With r²SCAN, we obtain for Sr3In(BO3)3 (R-3) a bulk modulus K of 90 GPa.
Calculations on La2NiAu (Pmn21) with r²SCAN yield a Fermi-level DOS including spin-orbit effects of 0.88 per eV per atom.